We ran r2SCAN on intermetallic ZrV3Rh12 in No. 229 and found that its energy of formation is -0.5 eV/atom.